First-principles data

Sc₂GeSb₂Te₇ in P-3m1, trigonal / LDA (remark: doubtful: the gap is so narrow that the bands may be inverted) / reciprocal of the direction-averaged inverse hole effective mass 0.448 m0
intermetallic LaHfRh₂ in P4/mmm, tetragonal / r2SCAN+SOC (remark: doubtful: it includes the strain energy of another functional's geometry) / heat of formation -0.81 eV/atom
In₃Ga₂P₂Sb₃ in R3m, rhombohedral, +1% uniaxial strain parallel to [0001] / PBEsol / energy relative to the unstrained structure 0.811 meV atom⁻¹ / uniaxial stress σ (positive in tension) 0.912 GPa
intermetallic CrRh₄CuGa₂ in P4/mmm, tetragonal / HSE06 / calculated band gap Eg 0.00 eV
Na₃Sr₃P₂Sb in P-62m, hexagonal / r²SCAN / lattice parameter along the a axis 7.833 Å / cell parameter along the c axis 4.626 Å / volumetric mass density 3.482 g/cm³ / avg. NN distance rNN 3.082 Å
intermetallic SrNiSn₃ in I4mm, tetragonal / r²SCAN / heat of formation -0.44 eV/atom
intermetallic Mg₆RhIn₂ in P-62m, hexagonal / MACE-MPA-0 (machine-learned potential) / frequency of the lowest Γ-point optical mode (negative values denote imaginary frequencies) 46.71 cm-1
ordered HgS₀.₈Te₀.₂ in R3m, rhombohedral / r2SCAN+D3(BJ)-ATM / V/N 27.5 Å3/atom
Pb3Sn2SeTe4 in I4mm, +2.4% uniaxial strain along [100], other dimensions held / r²SCAN / frequency of the lowest Γ-point optical mode (negative values denote imaginary frequencies) -55.69 cm-1
B2 ruthenium aluminide in Pm-3m, cubic, -3% uniaxial strain parallel to [111] / vdW-DF-cx / density of states N(E) averaged over approximately EF ± 0.2 eV 0.764 states/eV per atom / Fermi-surface average of vF 5.705 10⁵ m/s / Drude ħω_p (rms average over x, y and z) 7.925 eV / basal-plane Drude plasma energy ħω_p 7.872 eV / ħω_p,c 8.030 eV / directionally averaged resistivity–mean free path product 5.537 10⁻¹⁶ Ω m²
Rb2MnCl5Br in I4mm / HSE06 / volumetric mass density 3.040 g/cm³ / avg. NN distance rNN 2.594 Å / lattice parameter along the a axis 7.221 Å / cell parameter along the c axis 10.12 Å / average Rb-site bond length (12 nearest neighbors) 3.608 Å
CrB-type scandium monosilicide, -1% uniaxial strain parallel to [010] / CHGNet 0.3.0 (machine-learned potential) (remark: without LO-TO splitting) / highest Γ-point phonon frequency 299 cm-1